Calculated properties

| crystal | system | method | remark | result |
|---|---|---|---|---|
| Mo monomer on Ru(0001) with a quarter of the first-layer atoms replaced by Mg | - | RPBE | not checked against measurements; the added element's arrangement is assumed | hopping diffusion barrier in the easiest direction 2.276 eV; barrier for exchange with a surface atom 2.558 eV |
| monoclinic ZrO2(001) hydroxylated to 7.5 bridged OH groups/nm² | surface O atom (bonded to 2 Zr, and to Mo of the adsorbate; 0.9 Å below the adsorbate-free surface's top heavy atom) beside the adsorbed product of the step O-H* + MoO2Cl2 → O-MoO2Cl* + HCl, coverage 0.93 per nm² | PBEsol ΔSCF on r2SCAN+rVV10 geometries | its lab check passed, but had no case like this; the product may have lower forms | core-level O 1s binding energy (from the vacuum level of the adsorbate-free surface, calibrated to one measured line) 534.67 eV; core-level O 1s binding-energy shift (relative to the substrate's own line) -0.47 eV |
| one Li atom on free-standing monolayer 1H-WS2 with a vacancy of one W and three of its S neighbours (cut from the upper face) | - | r2SCAN+rVV10 | this method missed its lab check | binding energy (at its deepest site, against the free atom, positive if bound) 2.74 eV; energy relative to the free atom (at the transition state for passing through) -2.40 eV; energy relative to bulk Li (at its deepest site) -1.12 eV; energy relative to bulk Li (at the transition state for passing through) -0.78 eV; energy relative to an adatom on the pristine sheet (at its deepest site) -1.29 eV; energy relative to an adatom on the pristine sheet (at the transition state for passing through) -0.95 eV |
| β-gallium(III) oxide | C_O, on the O site with 3 Ga neighbours at a mean 1.91 Å, net spin 1 μB at charge +3 and 0 μB at charge +2, in a metastable form at charge +3 | HSE06 | it has rearranged away from the named sites; one charge is never the lowest (negative U); such barriers missed their lab check, and real ones can be far lower | Marcus capture barrier (electron capture at charge +3) 0.25 eV |
| amorphous InGaZnO4 | Ga atom (bonded to 5 O; 3.82 Å from the defect) at an O vacancy (charge +2; the missing O was bonded to 2 In and 1 Zn; nearest metals Zn at 2.1 Å, In at 2.2 Å, In at 2.4 Å, Ga at 3.1 Å and Ga at 3.4 Å) | LAK on r2SCAN geometries | such values missed their lab check; a learned potential made the glass | quadrupole coupling C_Q of ⁷¹Ga -25.9 MHz |
| polar orthorhombic (Pca21) ZrO2 with Sn on 12.5% of the cation sites | stress-free, one quasi-random Zr28Sn4O64 cell, single domain, axis 1 the long one and 3 along the polarization as counted from fluorite | r2SCAN | not checked against measurements | piezoelectric constant e33 -2.47 C/m²; piezoelectric constant e31 -3.81 C/m²; piezoelectric constant e32 -2.54 C/m²; piezoelectric constant e15 -0.50 C/m²; piezoelectric constant e24 0.52 C/m² |
| the gas-phase dissociative electron attachment e⁻ + CH2(SiH3)2 → CH2SiH3⁻ + SiH3 | parent molecule: 1,3-disilapropane | CCSD(T)//ωB97X-D3(BJ) | not checked against measurements | thermochemical threshold energy at 0 K 2.69 eV |
| aqueous dissociation ([Cu(C3H4N2)(H2O)5]^2+ = [Cu(C3H4N2)(OH)(H2O)3]^+ + H2O + H^+) | ligand, in any protonation state: pyrazole | PBE0-D3(BJ)/SMD//B3LYP-D4 with no outer waters and a literature proton hydration energy | the same calculation in ωB97M-V/SMD missed its lab check; the method's mean absolute error on like measurements is 4.1 log units | pKa at 25 °C 6.2 |